* Mg3Zn2O5 (space group I4/mmm), at 20 GPa: PBE+D3 average volume per atom 8.7 Å³ per atom
* NbMnCoAl (space group F-43m): DFT (r2SCAN) lowest q = 0 optical phonon frequency ν_opt (minus sign if imaginary) 235.0 1/cm